Crystal & Symmetry & System & Theory & Remark & Result & measured \\
\hline
MoN$_{4}$TaW$_{2}$ & Pmm2, no. 25 & - & PBEsol & without LO-TO splitting & top zone-centre optical mode 594 1/cm & - \\
O$_{6}$Sr$_{3}$Y$_{2}$ & I4/mmm, no. 139 & - & PBEsol & - & lowest optical phonon frequency at Γ (imaginary shown as negative) -100.5 1/cm; average high-frequency dielectric constant 3.977; long-wavelength refractive index n$_{∞}$ averaged over polarisation directions 1.994; birefringence Δn (n$_{e}$ − n$_{o}$) 0.035 & - \\
TaTiNb4Si4 & P4/m & +0.5% biaxial strain in the (001) plane & LDA (VWN) & - & DOS within ~0.2 eV of E$_{F}$ 0.572 states/eV per atom & - \\
Sr2In2O2Te3 & C2/m & - & PBEsol & - & lowest optical phonon frequency at Γ (imaginary shown as negative) 34.08 1/cm & - \\
InAlBAs3 & P3m1 & - & PBEsol & without LO-TO splitting & top zone-centre optical mode 605 1/cm & - \\
Cu$_{2}$SiTi & P4/mmm, no. 123 & - & SevenNet-l3i5 (machine-learned potential) & - & bulk modulus 123 GPa & - \\
Ag4IrCu & I422 & - & PET-OMat-S (machine-learned potential) & - & ΔE$_{f}$ 0.33 eV atom⁻¹ & - \\
ordered Mg$_{0.25}$Zn$_{0.75}$Te & P-4m2, no. 115 & - & SevenNet-l3i5 (machine-learned potential) & - & volume 30.8 Å^3/atom & - \\
NiRhCu8 & P2/m & - & PBEsol & - & average distance between Ni and its 12 nearest neighbours 2.539 angstrom; average distance between Rh and its 12 nearest neighbours 2.550 angstrom & - \\
Ca4Po3Te & Pm-3m & - & r²SCAN & - & lowest optical phonon frequency at Γ (imaginary shown as negative) 43.16 1/cm; average high-frequency dielectric constant 6.545; long-wavelength refractive index n$_{∞}$ averaged over polarisation directions 2.558; birefringence Δn (n$_{e}$ − n$_{o}$) 0.000 & - \\
half-Heusler TiNiGe & F-43m & - & r²SCAN & - & modulus of rigidity (Hill average) 94.09 GPa; modulus of elasticity (Hill average) 236.0 GPa; elastic constant C$_{11}$ 268.1 GPa; elastic constant C$_{12}$ 106.0 GPa; elastic constant C$_{44}$ 104.0 GPa; largest normal-mode wavenumber at the simulation cell's Brillouin-zone center 301.4 1/cm & - \\
HfInNiPt & F-43m, no. 216 & - & HSE06 & - & lowest optical phonon frequency at Γ (imaginary shown as negative) 61.58 1/cm & - \\
CdMg$_{2}$Se$_{4}$Te$_{2}$Zn$_{3}$ & P1, no. 1 & - & HSE06 & - & theoretical electronic band gap 2.31 eV & - \\
8H-CSi & P6$_{3}$mc, no. 186 & uniaxially strained by -1.5% along [0001] & PBEsol & - & lowest optical phonon frequency at Γ (imaginary shown as negative) 110.3 1/cm; average lattice thermal conductivity at 300 K 368.8 W/(m K); κ$_{lat}$ ⊥ c at 300 K 416.9 W/(m K); κ$_{L}$,c(300 K) 272.5 W/(m K); isotropic average of the lattice thermal conductivity tensor at 300 K in the absence of isotopic disorder 418.8 W/(m K) & CSi (4H, P63mc): thermal conductivity 4.8 W/(cm K) (single crystal, 5e+15 carriers per cm³, in the basal plane, 298 K, n-type, steady-state temperature difference); unstrained CSi (6H, P63mc): thermal conductivity 273 W/(m K) (single crystal, along c, 300 K, semi-insulating); unstrained CSi (hexagonal (listed as wurtzite), P63mc): thermal conductivity 4.9 W/(cm K) \\
ordered KAgCdSe$_{1.5}$S$_{0.5}$ & P1, no. 1 & - & optB88-vdW & - & ΔE$_{f}$ -0.75 eV atom⁻¹ & - \\
ordered Hg$_{0.75}$Cd$_{0.25}$S$_{0.25}$Se$_{0.75}$ & R3m, no. 160 & - & MS1 & - & DOS within ~0.2 eV of E$_{F}$ 0.445 states/eV per atom & - \\
GaLi$_{3}$ & Fm-3m, no. 225 & (110)-plane biaxial strain: -3.6% & r²SCAN & - & volume 15.0 Å^3/atom & - \\
Li2Cu3Ni3 & Fmmm & - & PBEsol+SOC & - & DOS within ~0.4 eV of E$_{F}$ 0.907 states/eV per atom & - \\
Pd$_{4}$S & P-42$_{1}$c, no. 114 & uniaxially strained by +2.4% along [100] & PBEsol & - & DOS within ~0.2 eV of E$_{F}$ 0.526 states/eV per atom; total energy per atom referenced to zero strain 4.067 meV per atom; σ (uniaxial, tension positive) 3.710 GPa & - \\
CuNiRuTa & Pmmm, no. 47 & - & MACE-MPA-0 (machine-learned potential) & without LO-TO splitting & top zone-centre optical mode 238 1/cm & - \\
CoNb$_{2}$Ni$_{5}$ & C222, no. 21 & - & MACE-MPA-0 (machine-learned potential) & - & ΔE$_{f}$ -0.25 eV atom⁻¹ & - \\
LiNiP & P4/nmm, no. 129 & with the lattice vectors of RhNiP & revTPSS & - & DOS within ~0.2 eV of E$_{F}$ 0.658 states/eV per atom & - \\
CrIr$_{3}$ & Pm-3m, no. 221 & - & v2-sregTM & - & DOS within ~0.2 eV of E$_{F}$ 0.700 states/eV per atom; avg. Fermi velocity v$_{F}$ 5.641 10⁵ m/s; spin polarization near the Fermi level 43.26 %; largest atomic spin magnetic moment 1.969 Bohr magnetons & - \\
BaS$_{4}$SnSr & Ama2, no. 40 & - & HISS & - & average electron effective mass 0.44 mₑ & - \\